crystal	space group	case	theory	remark	result
monoclinic HfO2	P21/c, no. 14	defect pair of substitutional C on the O site and substitutional Zr on the Hf site, charge +1, spin 1/2, on the O site with 3 Hf at a mean 2.08 Å, about C1 symmetry, nucleus: O with 2 Hf at 2.04 to 2.13 Å and 1 Zr at 2.10 Å, 2.74 Å from the atom with the most spin	HSE06	-	net p-electron spin within the atom's projector augmented-wave sphere 0.018 electrons
gaseous Rh(CH3N(CH3)NH)(PF3)2	-	-	ωB97X-D3(BJ)	-	net dipole moment 4.96 D
MeCp–SiH3 bond breaking, cyclo[C(CH3)(SiH3)CHCHCHCH]* → (MeCp)* + SiH3*, on Si-terminated ZrSi2 (021) (lattice parameters c < a < b)	-	-	optB88-vdW//rev-vdW-DF2	not checked against measurements	energy change of the surface reaction, each species adsorbed on its own -1.15 eV
Cd single atom on defective free-standing 1H-MoTe2 monolayer with one missing Mo atom	-	adsorbed state, relaxed	r2SCAN+rVV10	-	Cd Bader charge 0.23 e; local magnetic moment on the Cd atom from Hirshfeld partitioning 0.11 μB; N↑ − N↓ 4 μB; minimum Cd–Te distance 2.98 Å
bare NiSi(010), in the setting Pnma, whose b is the shortest axis	-	Co atom (bonded to 5 C and Co) of intact adsorbed dicobalt hexacarbonyl tert-butylacetylene, coverage 0.44 per nm²	r2SCAN ΔSCF on r2SCAN+rVV10 geometries	its lab check passed, but had no case like this; the thin slab distorts; the surface is metastable, as it has a lower form; partly dissociated, with a bond stretched by over 18%; its calibration, in a metal, may not carry over; a bond of the surface opens; less sure for a transition metal in a compound	Co 2p3/2 BE (vs. EF, one-point calibration to experiment) 779.34 eV
the aqueous cleavage of the Sn-O bond of Sn(OH)2F-OSn(OH)3 (a cluster model of SnO2) by H2O2 (keeping its O-O bond)	-	3 further explicit waters, etchant at 1 mol/L, a path on which the metal first binds the new group	r2SCAN-D4/SMD//B3LYP-D4	this method missed its lab check; the metal has fewer neighbors than in many solids, so may react far more easily than its film; the metal may hold too few waters; ωB97M-V's barriers on metals are below measured ones; forms with a further bridge, which can be much lower, were left out	Gibbs free energy barrier at 25 °C (largest rise from the reactants or any preceding minimum) 49.2 kJ mol⁻¹; log10 of the pseudo-first-order Eyring rate constant per bond in s⁻¹ at 25 °C and 1 mol/L etchant 4.2
pristine Ir(111)	-	ordered monolayer of the thiol C7H8S (R-SH → RS* + ½ H2, R = benzyl), surface density 4.49 molecules per nm², 2 in each cell	r2SCAN+rVV10 on rev-vdW-DF2 geometries	not checked against measurements	WF of the uncoated surface 5.64 eV
amorphous Ga-Zn-O with Ga:Zn = 2:1	-	O atom (bonded to 2 Ga and 1 Zn; 3.02 Å from the defect) at an O vacancy holding one H (charge -1; as H on metal; the missing O was bonded to 3 Ga; nearest metals Ga at 1.7 Å, Ga at 1.8 Å, Ga at 2.2 Å, Zn at 2.9 Å and Ga at 3.1 Å)	r²SCAN	not checked against measurements; a learned potential made the glass; metals trap two of the electrons; without the cell's charged background, about 0.2 eV higher per unit of positive charge; with the core hole its sign may differ	O 1s BE shift (initial state only) vs. mean O BE of the defect-free film -0.01 eV; defect-induced initial-state shift in the O 1s binding energy of the same atom -0.06 eV
one F atom on a free-standing trigonal prismatic (1H) WSe2 monolayer with one top-plane Se atom removed	-	-	r2SCAN+rVV10	r2SCAN+rVV10 missed the one such barrier measured; bonds of the sheet break open; the atom probably desorbs more easily than it passes	penetration barrier from the landing site, approaching from above 5.07 eV; barrier to pass through the sheet from where it lands, from below 2.42 eV
bare Pt(111)	-	ordered monolayer of the carboxylic acid C3H6O2 (R-COOH → RCOO* + ½ H2, R = ethyl), 3.75 molecules per nm², 1 per cell	r2SCAN+rVV10 on rev-vdW-DF2 geometries	this kind of calculation missed its lab check; such changes were mostly too negative	ΔWF upon coating -1.92 eV
•Si≡Si_2O centre near the interface of Si(001)/SiO2/Al:HfO2	-	0.4 Å into the Si from interface 4, the lower (001) face of Si against SiO2, total charge 0, reaction: Si• + H2 → Si-H + H	r²SCAN	one path at one site in one model; the released atom ends up bonded, not free; an end point may not be fully relaxed; the same calculation in HSE06 missed its lab check	final-state energy on the reaction path, measured from the unreacted neutral dangling bond and isolated H2 0.05 eV
AsGa	-	substitutional P on the Ga site, charge +2, Td symmetry, local vibrational mode: the only one, 3-fold degenerate	RPBE at r2SCAN's lattice	-	harmonic frequency calculated in the 64-atom host supercell with one k-point 342 1/cm
HfSiO4	I41/amd	F on O's site next to Ti on Hf's site, charge +1, atom: F with 1 Si at 1.66 Å and 1 Hf at 2.22 Å, part of the defect	r²SCAN	-	ground-state Bader charge of F -0.86 e
beta-Ga2O3	C2/m	Li on Ga's site next to Si on Ga's site, charge 0, at a 4-fold site of Ga, C1 symmetry, local vibrational mode: the 2nd highest of 3, mainly a stretch of O-Si	RPBE at r2SCAN's lattice	its lab check passed, but had no case like this	ν_harm 849 1/cm
amorphous In-Ga-Zn-O (In:Ga:Zn = 3:2:1)	-	O atom (bonded to 2 In, 1 Ga and 1 Zn; 2.75 Å from the defect) at an O vacancy holding one H (charge -1; as H on metal; the missing O was bonded to 2 In, 1 Ga and 1 Zn; nearest metals Ga at 1.6 Å, In at 2.1 Å, In at 2.2 Å, Zn at 2.9 Å and Zn at 3.0 Å)	HSE06 on r2SCAN geometries	such values missed their lab check; a learned potential made the glass; it may ionize in a larger cell; metals trap two of the electrons, and in HSE06 such forms are almost never as stable as charge +1	¹⁷O quadrupole coupling constant (C_Q) -3.92 MHz
dissociation of adsorbed HfH(NH2)Cl2 into adsorbed Hf(NH2)Cl2 and H on the Hf/N-terminated HfN(100) surface	-	-	harmonic transition-state theory on rev-vdW-DF2	this method missed its lab check on barriers	lg(k_fwd/s⁻¹) at 200 °C -2.0; lg(k_fwd/s⁻¹) at 300 °C 0.7; lg(k_fwd/s⁻¹) at 400 °C 2.7; log10 of the reverse reaction rate per site in s⁻¹ at unit coverages and 300 °C 9.9